1. gaseous InMe3(NHMe2)⁻, doublet, in loosely held pieces, anion of: (dimethylamine)trimethylindium: ωB97X-D3(BJ) (remark: the ion is at best metastable) Hirshfeld charge on the In atom 0.09 e, Hirshfeld spin population on the In atom 0.74
2. CCHCC adsorbed on Si-terminated PtSi(011) (axes b < a < c): r²SCAN+rVV10//rev-vdW-DF2 (remark: the same calculation in rev-vdW-DF2 missed its lab check) formation energy (against CH4(g) and H2(g)) 7.65 eV
3. oxidative addition RhCl(CO)$_2$(g) + CH$_3$CH$_2$I(g) → Rh(C$_2$H$_5$)ClI(CO)$_2$(g): transition-state theory with Eckart tunneling on PW6B95-D3(BJ)//ωB97X-D3(BJ) (remark: the same calculation in ωB97M-V missed its lab check on rates; may be far slower at low pressure; backside and radical paths weren't searched) log10 of the rate constant in cm³ molecule⁻¹ s⁻¹ (100 °C, high-pressure limit) -16.2, log10 of the rate constant in cm³ molecule⁻¹ s⁻¹ (200 °C, high-pressure limit) -16.1, log10 of the rate constant in cm³ molecule⁻¹ s⁻¹ (300 °C, high-pressure limit) -15.9, log10 of the rate constant in cm³ molecule⁻¹ s⁻¹ (400 °C, high-pressure limit) -15.8
4. a rearranged form of fluorinated monoclinic ZrO2(-111), with F, after adsorbing 1.5 HF per nm², 1.33 nm² cell: rev-vdW-DF2//r²SCAN+rVV10 shift of the vacuum level from the unmodified surface (against the potential deep in the slab) -0.05 eV
5. monoclinic (P21/c) ZrO$_2$ with Sc on 6.25% of cation sites and F on 3.12% of anion sites, stress-free, one quasi-random Zr30Sc2O62F2 cell: HSE06 (remark: not checked against measurements) calculated band gap (counting any defect levels) 5.4 eV
6. bare Ru(0001), bis(ethylcyclopentadienyl)ruthenium adsorbed on a full inhibitor layer of 1,2-ethanedithiol (bound by ethanedithiol → C2H5S2* + ½ H2; 3.2 per nm²), less one molecule per cell,, 1.57 nm² cell: transition-state theory on r²SCAN+rVV10 (remark: not checked against measurements; with estimated vibrations) Arrhenius activation energy of molecular desorption (250 °C) 1.13 eV, log10 of the prefactor of molecular desorption in s⁻¹ (250 °C) 18.2, log10 of the rate constant of molecular desorption in s⁻¹ (150 °C) 4.8, log10 of the rate constant of molecular desorption in s⁻¹ (250 °C) 7.4, log10 of the rate constant of molecular desorption in s⁻¹ (350 °C) 9.1
7. bare monoclinic HfO2(-111), etch step HCl(g) → Cl (on 1 Hf) + H (on 1 O) (HCl splitting its H-Cl bond, starting over Hf and O), 1.31 nm² cell: r²SCAN+rVV10 zero-point correction to the reaction energy (from the separated reactants to the product) 0.15 eV
8. AlN, layered hexagonal, buckling suppressed by constraint, B dopant on 20.8% of cation sites, stress-free, one quasi-random Al38B10N48 cell: LDA (remark: not checked against measurements) lattice constant a 3.091 Å, lattice constant c 4.410 Å
9. C in Fd-3m, recoiling C atom, bonded to 4 C, 184-atom cell at 0 K, kicked about 3° off [100], 52° from pointing at a bonded neighbour, on a line that passes 0.2 Å from the C atom 3.5 Å ahead: r²SCAN molecular dynamics (remark: not checked against measurements; from the kinematics of one head-on collision with a free atom) minimum H ion energy to give the threshold recoil (for any lasting damage) 109 eV, minimum He ion energy to give the threshold recoil (for any lasting damage) 41.5 eV, minimum B ion energy to give the threshold recoil (for any lasting damage) 31.2 eV, minimum F ion energy to give the threshold recoil (for any lasting damage) 32.8 eV, minimum Ar ion energy to give the threshold recoil (for any lasting damage) 43.7 eV, minimum As ion energy to give the threshold recoil (for any lasting damage) 65.3 eV
10. 4H-SiC(0001), with one H on each top Si atom, band of the rock of CH3 bonded to Si (the 3rd highest in wavenumber of 3 such; one mode per cell) at the reacting site after the step Si-H* + SiMe3(NMe2) → Si-SiMe3* + HNMe2, 1.0 nm² cell: r²SCAN+rVV10 (remark: not checked against measurements; the product may have lower forms) infrared intensity (per cell, field normal to the surface) 0.0 km/mol
11. bare (100) face of W, one impact of a neutral 25 eV He atom, incident along the normal, on a line that passes 0.35 Å from W 1.5 Å below the top and 1.87 Å from W 3.1 Å below the top, slab at 0 K, depths below the host's highest atom, negative above it: r²SCAN molecular dynamics (remark: one trajectory, not a mean) kinetic energy of the projectile (at 0.4 fs) 24.89 eV, kinetic energy of the projectile (at 2.3 fs) 24.63 eV, kinetic energy of the projectile (at 4.1 fs) 24.01 eV, kinetic energy of the projectile (at 6.1 fs) 22.77 eV, kinetic energy of the projectile (at 8.1 fs) 21.07 eV, kinetic energy of the projectile (at 10.2 fs) 9.83 eV
12. elementary step cyclo[C(CHCH$_2$)CHCHCHCH]* + O* -> cyclo[C(CHCH)CHCHCHCH]* + OH* on the Ir(211) surface: r²SCAN+rVV10//rev-vdW-DF2 (remark: the same calculation in rev-vdW-DF2 missed its lab check) activation barrier from the separately adsorbed reactants 1.55 eV
13. a-In-Zn-O (In:Zn = 1:1) containing an H_i defect, 162-atom sample no. 7, Fermi level at the conduction band minimum, against ½H2: HSE06 (remark: a learned potential made the glass; not checked against measurements) formation energy at the most stable site (charge +1) -1.43 eV, formation energy at the most stable site (charge -1, counting only the hydride at -1) 0.88 eV
14. gas-phase dissociative electron attachment e⁻ + RhCp(CNMe) → RhCp + CNMe⁻ (as loosely held pieces), CNMe: methyl isocyanide: B2GP-PLYP-D3(BJ)//ωB97X-D3(BJ) (remark: not checked against measurements; a ground state's spin is unsure) thermochemical threshold energy at 0 K 2.20 eV
15. amorphous Al$_2$O$_3$ with 7.2 OH groups/nm², surface O atom (bonded to 2 H and Al; donating an H bond to O; level with the adsorbate-free surface's top heavy atom) beside reacted CF3COOH (split into C2F3O2 (on Al) and H (on O)), coverage 0.90 per nm²: PBEsol ΔSCF on r²SCAN+rVV10 geometries (remark: its lab check passed, but had no case like this; one small patch, and a learned potential made the glass; the surface is metastable, as it has a lower form; other products may be lower) core-level O 1s binding energy (from the vacuum level of the adsorbate-free surface, calibrated to one measured line) 539.89 eV, core-level O 1s binding-energy shift (relative to the substrate's own line) 3.84 eV
16. an isolated pair of neutral Ru and Sb atoms, lowest electronic state found, positive if the Sb end is positive: scalar-relativistic r²SCAN dipole moment (0.35 Å apart) -2.42 D, dipole moment (0.4 Å apart) -2.83 D, dipole moment (0.45 Å apart) -2.73 D, dipole moment (0.5 Å apart) -3.68 D, dipole moment (0.6 Å apart) -0.70 D, dipole moment (0.7 Å apart) 2.60 D
17. single gas-phase pair of neutral N and Zr atoms, lowest electronic state found, head-on collision, by centre-of-mass energy: scalar-relativistic CCSD(T) (remark: not checked against measurements; less sure, as one determinant describes the pair poorly) distance of closest approach (at 100 eV) 0.827 Å
18. tantalum cluster (n = 3) on a bare GaN(10$\bar{1}$0) substrate, lowest heaped or upright form: r²SCAN+rVV10 shortest Ta-Ta distance within the cluster 2.44 Å, shortest distance to a surface N atom 2.08 Å, net Bader charge on the cluster 1.49 e, net Hirshfeld spin moment on the cluster 1.0 μB, adhesion energy against the free cluster frozen in this shape (positive if bound) 7.52 eV
19. adlayer of MeCp on Hf/N-terminated HfN(100), 1.03 nm² cell: r²SCAN+rVV10//rev-vdW-DF2 (remark: not checked against measurements) mean formation energy per adsorbate (1.0 per nm², against CH4(g) and H2(g)) 5.05 eV, mean formation energy per adsorbate (1.9 per nm², against CH4(g) and H2(g)) 4.98 eV
20. gas-phase reaction AlH2(CF3) → AlH2 + CF3: PBE0-D3(BJ) Al-C distance to the leaving ligand in the reactant 2.030 Å, total Wiberg-Mayer bond order to the leaving ligand 0.74, relaxed force constant of the bond that breaks 197 N/m, Bader charge on the leaving ligand in the reactant -0.81 e, electronic dissociation energy to unrelaxed fragments 346 kJ/mol
21. an isolated pair of neutral Ar and As atoms, lowest electronic state found, spin-unrestricted: scalar-relativistic r²SCAN net number of unpaired spins (1.1 Å apart) 1, net number of unpaired spins (1.2 Å apart) 1, net number of unpaired spins (1.3 Å apart) 1, net number of unpaired spins (1.4 Å apart) 1, net number of unpaired spins (1.5 Å apart) 1, net number of unpaired spins (1.6 Å apart) 1
22. low-cristobalite SiO$_2$ (101) facet terminated by single silanols at 4.9/nm², C atom (in C6H19GaN3; bonded to 3 H and N; C-N 1.44 Å; one of 4 alike) of reacted Ga(NMe2)3 (turned into C6H19GaN3 (with H from the slab, on O)), coverage 0.61 per nm²: PBEsol ΔSCF on r²SCAN+rVV10 geometries (remark: its lab check passed, but had no case like this; other products may be lower) core-level C 1s binding energy (from the vacuum level of the adsorbate-free surface, calibrated to one measured line) 291.31 eV
23. Pca2₁ ZrO$_2$ with 3.12% Ca on cation sites, compensated by vacancies on 1.56% of O sites, (111) film at -2% biaxial strain, one quasi-random Zr31CaO63 cell: r²SCAN (remark: not checked against measurements) lattice constant a 5.242 Å, lattice constant b 5.044 Å, lattice constant c 5.087 Å
24. amorphous In-Ga-Zn-O (In:Ga:Zn = 3:1:2), O atom (bonded to 3 In and 1 Zn; 2.60 Å from the defect) at interstitial H (charge -1; as H on metal; nearest metals In at 1.7 Å, Zn at 2.4 Å, Zn at 2.4 Å, Zn at 2.5 Å and In at 2.8 Å): HSE06 on r²SCAN geometries (remark: such values missed their lab check; a learned potential made the glass; usually not the lowest form at this charge) quadrupole coupling C_Q of ¹⁷O -1.32 MHz
25. amorphous InGaZnO$_4$ with a surface OH density of 6.9 nm⁻², reaction O-InMe(dmp)* + H2O → O-In(OH)(dmp)* + CH4 (co-reactant's ligand exchange; following O-H* + InMe2(dmp) → O-InMe(dmp)* + CH4; the grafted In is bonded to two O of the surface; dmp = 3-dimethylaminopropyl), 1.16 nm² cell: HSE06-D3(BJ)//r²SCAN+rVV10 (remark: not checked against measurements; one patch of a glass that a learned potential made) adsorption energy before reaction (negative if bound) -0.79 eV, reaction energy (from the separated reactants to the separated products) -0.58 eV, reaction energy (from the separated reactants to the separated products, at the best site found) -1.05 eV, reaction energy (from the separated reactants to the adsorbed products, before desorption) -0.77 eV, desorption energy of the gaseous product 0.19 eV
26. hcp Ru(0001) / B20 CoSi(001) junction, listed from the bottom up, matched at 15:5 surface cells, strained by up to 1.2%, each crystal's close-packed rows turned from the last one's by 3°: GGA-PBEsol (remark: the same calculation in r2SCAN missed its lab check; an idealized interface) work of adhesion (between the lower Ru and the upper CoSi) 4.03 J/m²
27. polar orthorhombic (Pca21) HfO2 with Al on 6.25% of the cation sites, Y on 6.25% of the cation sites and compensating vacancies on 3.12% of the O sites, stress-free, one quasi-random Hf28Al2Y2O62 cell, single domain, axis 1 the long one and 3 along the polarization as counted from fluorite: r²SCAN+rVV10 (remark: not checked against measurements; the polar phase is strongly distorted) piezoelectric constant e33 -0.68 C/m², piezoelectric constant e31 0.00 C/m², piezoelectric constant e32 -0.70 C/m², piezoelectric constant e15 0.21 C/m², piezoelectric constant e24 1.33 C/m²
28. the reaction Al(CH3)* + H* → Al* + CH4* on Rh(111): rev-vdW-DF2 Al-C distance in the transition state (breaking bond) 2.15 Å, C-H distance in the transition state (forming bond) 1.46 Å, magnitude of the transition state's imaginary frequency (rigid slab) 1224 cm-1, net Bader charge on the adsorbate in the transition state 1.37 e, zero-point correction to the forward barrier -0.02 eV
29. the reaction Al(C2H5)3* + RhCl3* → Al(C2H5)3Cl* + RhCl2* on Al/Rh-terminated RhAl(110): harmonic transition-state theory on RPBE//rev-vdW-DF2 (remark: only an estimate, as no saddle converged) log10 of the forward rate constant in s⁻¹ (200 °C, per site at unit coverages) 3.2, log10 of the forward rate constant in s⁻¹ (300 °C, per site at unit coverages) 4.6, log10 of the forward rate constant in s⁻¹ (400 °C, per site at unit coverages) 5.5, log10 of the backward rate constant in s⁻¹ (300 °C, per site at unit coverages) -2.1
30. TS3 structure on the aqueous-phase pathway for Si–Ge scission of Si(GeH$_3$)$_2$(OH)-GeH$_3$ (a molecular model of SiGe) by the HF$_2$⁻ anion, 3 further explicit waters, etchant at 1 mol/L, associative path; at this point: H transfer: B3LYP-D4/C-PCM Si-Ge distance (bond to the leaving group) 4.495 Å, magnitude of the imaginary frequency 679 cm-1
31. 180° domain wall on (100) in ferroelectric orthorhombic Pca2_1 Hf$_{0.5}$Zr$_{0.5}$O$_2$ with Al substituted for Hf at the wall, with the tetragonal pattern kept and the polar layers in register, cations ordered in planes that alternate along c, charge -1, defect at (0, 0, 0) of the non-polar parent's cell, one defect per 51 Å² of wall, wall moving with oxygen staying in its cation tetrahedron: PBEsol on r²SCAN+rVV10 geometries (remark: not checked against measurements; depends on the cell's width) barrier for the same area of wall without the defect 0.294 eV
32. Si dangling bond (backed by three C) with added SH near the interface of SiO2 on the polar faces of 4H-SiC, 0.8 Å into the 4H-SiC from interface 1, the Si face, (0001), of 4H-SiC against SiO2: HISS (remark: one site in one model; shallow levels aren't counted; a lower structure may be missing; the passivant also bonds to other atoms) stable charge with the Fermi level at the VBM of 4H-SiC 1 e, stable charge with the Fermi level at the CBM of 4H-SiC 0.00 e